When an ordered monolayer of the thiol C4H10S (R-SH → RS* + H*, R = butyl, H* on a surface anion) on bare (10-10)-oriented AlN surface (3.24 molecules per nm², 1 per cell) is calculated with r2SCAN+rVV10 on rev-vdW-DF2 geometries (remark: not checked against measurements), the reaction energy per molecule (from the uncoated surface and the gas, negative if favourable) is -3.49 eV.